Within r2SCAN meta-GGA, a Zn atom (bonded to 4 O at 1.93 to 2.02 Å) in amorphous oxide of Ga and Zn in the atomic ratio 1:5 (quenched sample no. 7, free of defects) (remark: such values missed their lab check; a learned potential made the glass; the sign means little, as η is near 1) is found to have a ⁶⁷Zn quadrupole coupling constant (C_Q) of -16.9 MHz and a quadrupolar asymmetry of 0.98.
Within r2SCAN meta-GGA, a Zn atom (bonded to 4 O; to 5 O without the defect; 2.70 Å from the defect) at an O vacancy holding one H (charge +1; as H on metal; the missing O was bonded to 2 In and 2 Zn; nearest metals Zn at 1.7 Å, In at 2.2 Å, In at 2.5 Å, Zn at 2.7 Å and Ga at 3.2 Å) in amorphous In-Ga-Zn oxide (In:Ga:Zn = 1:1:2) (remark: such values missed their lab check; a learned potential made the glass) is found to have a ⁶⁷Zn quadrupole coupling constant (C_Q) of 19.5 MHz and a quadrupolar asymmetry of 0.61.
Within LAK on r2SCAN geometries, a Zn atom (bonded to 4 O; 3.39 Å from the defect) at an O vacancy (charge +2; the missing O was bonded to 1 In and 2 Zn; nearest metals Zn at 2.0 Å, Zn at 2.1 Å, In at 2.2 Å, Zn at 3.4 Å and Zn at 3.6 Å) in amorphous oxide of In and Zn in the atomic ratio 1:1 (remark: such values missed their lab check; a learned potential made the glass) is found to have a ⁶⁷Zn quadrupole coupling constant (C_Q) of -27.5 MHz.
Within HSE06 on r2SCAN geometries, a Zn atom (bonded to 4 O; 2.35 Å from the defect) at interstitial H (charge -1; as a hydroxyl; nearest metals Zn at 2.3 Å, Zn at 2.5 Å, Zn at 2.5 Å, Zn at 2.6 Å and Ga at 2.9 Å) in amorphous In-Ga-Zn oxide (In:Ga:Zn = 1:1:4) (remark: such values missed their lab check; a learned potential made the glass; it may ionize in a larger cell; metals trap two of the electrons, and in HSE06 such forms are almost never as stable as charge +1; includes a lasting rearrangement of the glass) is found to have a ⁶⁷Zn quadrupole coupling constant (C_Q) of -27.4 MHz.
Within r2SCAN meta-GGA, a Zn atom (bonded to 4 O; 3.63 Å from the defect) at an O vacancy (charge +2; the missing O was bonded to 2 In and 2 Zn; nearest metals In at 2.2 Å, Zn at 2.2 Å, In at 2.3 Å, Zn at 2.8 Å and Zn at 3.4 Å) in amorphous oxide of In and Zn in the atomic ratio 1:2 (remark: such values missed their lab check; a learned potential made the glass) is found to have a ⁶⁷Zn quadrupole coupling constant (C_Q) of 15.2 MHz and a quadrupolar asymmetry of 0.59.
Within LAK on r2SCAN geometries, a Zn atom (bonded to 4 O; 2.41 Å from the defect) at interstitial H (charge -1; as a hydroxyl; nearest metals Zn at 2.4 Å, Zn at 2.4 Å, Zn at 2.4 Å, Ga at 2.6 Å and In at 2.7 Å) in amorphous 5:1:6 indium-gallium-zinc oxide (remark: such values missed their lab check; a learned potential made the glass; it may ionize in a larger cell; metals trap two of the electrons, and in HSE06 such forms are almost never as stable as charge +1; includes a lasting rearrangement of the glass) is found to have a ⁶⁷Zn quadrupole coupling constant (C_Q) of -17.0 MHz.
Within HSE06 on r2SCAN geometries, a Zn atom (bonded to 4 O; 3.82 Å from the defect) at an O vacancy (charge 0; the missing O was bonded to 3 In and 1 Ga; nearest metals Ga at 1.5 Å, In at 2.2 Å, In at 2.2 Å, In at 2.8 Å and In at 3.6 Å) in amorphous 10:1:1 indium-gallium-zinc oxide (remark: such values missed their lab check; a learned potential made the glass; the structure isn't a minimum in HSE06; includes a lasting rearrangement of the glass) is found to have a ⁶⁷Zn quadrupole coupling constant (C_Q) of 26.4 MHz.
Within HSE06 on r2SCAN geometries, a Zn atom (bonded to 4 O at 1.87 to 2.15 Å) in amorphous 2:3:1 indium-gallium-zinc oxide (quenched sample no. 8, free of defects) (remark: such values missed their lab check; a learned potential made the glass) is found to have a ⁶⁷Zn quadrupole coupling constant (C_Q) of 34.9 MHz.
A Zn atom (bonded to 4 O; 2.45 Å from the defect) at interstitial H (charge -1; as a hydroxyl; nearest metals Zn at 2.4 Å, Zn at 2.4 Å, Zn at 2.4 Å, Zn at 2.7 Å and Ga at 2.9 Å) in amorphous Ga-Zn oxide (Ga:Zn = 1:2) was studied in r2SCAN meta-GGA (remark: such values missed their lab check; a learned potential made the glass; it may ionize in a larger cell; metals trap two of the electrons, and in HSE06 such forms are almost never as stable as charge +1; includes a lasting rearrangement of the glass), where its ⁶⁷Zn quadrupole coupling constant (C_Q) equals -26.1 MHz and its quadrupolar asymmetry equals 0.66.
Within r2SCAN meta-GGA, a Zn atom (neighbours O at 1.95, 1.95, 2.00 and 2.10 Å; nearest metal Zn at 2.86 Å; 2.65 Å from the defect) at an O vacancy (charge +2; the missing O was bonded to 2 In and 1 Zn; nearest metals In at 2.4 Å, In at 2.4 Å, Zn at 2.7 Å, Zn at 3.0 Å and Zn at 3.4 Å) in amorphous In-Zn oxide (In:Zn = 1:3) (remark: such values missed their lab check; a learned potential made the glass) is found to have a ⁶⁷Zn quadrupole coupling constant (C_Q) of 19.5 MHz and a quadrupolar asymmetry of 0.82.
Within LAK on r2SCAN geometries, a Zn atom (bonded to 4 O; 2.37 Å from the defect) at interstitial H (charge +1; as a hydroxyl; nearest metals Zn at 2.4 Å, Zn at 2.4 Å, Zn at 2.6 Å, Zn at 2.6 Å and In at 2.7 Å) in amorphous oxide of In and Zn in the atomic ratio 1:5 (remark: such values missed their lab check; a learned potential made the glass) is found to have a ⁶⁷Zn quadrupole coupling constant (C_Q) of 24.7 MHz.
A Zn atom (bonded to 4 O; 3.48 Å from the defect) at interstitial H (charge -1; as H on metal; nearest metals Zn at 1.5 Å, Zn at 1.8 Å, Zn at 1.9 Å, Zn at 2.9 Å and Zn at 3.4 Å) in amorphous 2:1:3 indium-gallium-zinc oxide was studied in LAK on r2SCAN geometries (remark: such values missed their lab check; a learned potential made the glass; usually not the lowest form at this charge; includes a lasting rearrangement of the glass), where its ⁶⁷Zn quadrupole coupling constant (C_Q) equals 26.1 MHz.
Within r2SCAN meta-GGA, a Zn atom (bonded to 4 O at 1.90 to 1.99 Å) in amorphous oxide of In and Zn in the atomic ratio 2:1 (quenched sample no. 7, free of defects) (remark: such values missed their lab check; a learned potential made the glass) is found to have a ⁶⁷Zn quadrupole coupling constant (C_Q) of 19.3 MHz and a quadrupolar asymmetry of 0.43.
A Zn atom (bonded to 5 O at 2.03 to 2.24 Å) in amorphous 1:3:6 indium-gallium-zinc oxide (quenched sample no. 7, free of defects) was studied in HSE06 on r2SCAN geometries (remark: such values missed their lab check; a learned potential made the glass), where its ⁶⁷Zn quadrupole coupling constant (C_Q) equals 17.8 MHz.
A Zn atom (bonded to 4 O; 3.25 Å from the defect) at interstitial H (charge -1; as H on metal; nearest metals Ga at 1.6 Å, Zn at 2.2 Å, Ga at 2.5 Å, Zn at 2.9 Å and Zn at 3.0 Å) in amorphous oxide of Ga and Zn in the atomic ratio 1:1 was studied in LAK on r2SCAN geometries (remark: such values missed their lab check; a learned potential made the glass; usually not the lowest form at this charge), where its ⁶⁷Zn quadrupole coupling constant (C_Q) equals -31.6 MHz.
A Zn atom (bonded to 4 O; 2.92 Å from the defect) at an O vacancy with one H 2.1 Å away (charge -1; as H on metal; the missing O was bonded to 1 Ga and 2 Zn; the metals nearest to the vacant site are Zn at 1.4 Å, Ga at 1.6 Å, Zn at 2.8 Å, Zn at 3.4 Å and Zn at 3.6 Å) in amorphous InGaZnO4 was studied in r2SCAN meta-GGA (remark: such values missed their lab check; a learned potential made the glass; metals trap two of the electrons, and in HSE06 such forms are almost never as stable as charge +1; the sign means little, as η is near 1), where its ⁶⁷Zn quadrupole coupling constant (C_Q) equals 24.2 MHz and its quadrupolar asymmetry equals 0.93.
Within LAK on r2SCAN geometries, a Zn atom (neighbours O at 1.91, 1.95 and 2.07 Å; H at 1.65 Å; nearest metal Zn at 2.72 Å; 1.65 Å from the defect) at an O vacancy with one H 2.8 Å away (charge -1; as H on metal; the missing O was bonded to 2 In, 1 Ga and 1 Zn; the metals nearest to the vacant site are In at 1.5 Å, In at 2.1 Å, Zn at 2.2 Å, Ga at 2.2 Å and Ga at 3.4 Å) in amorphous 3:1:2 indium-gallium-zinc oxide (remark: such values missed their lab check; a learned potential made the glass; metals trap two of the electrons, and in HSE06 such forms are almost never as stable as charge +1) is found to have a ⁶⁷Zn quadrupole coupling constant (C_Q) of 27.8 MHz and a quadrupolar asymmetry of 0.26.
Within r2SCAN meta-GGA, a Zn atom (bonded to 4 O at 1.98 to 2.13 Å) in amorphous oxide of Ga and Zn in the atomic ratio 2:1 (quenched sample no. 4, free of defects) (remark: such values missed their lab check; a learned potential made the glass) is found to have a ⁶⁷Zn quadrupole coupling constant (C_Q) of -21.4 MHz and a quadrupolar asymmetry of 0.85.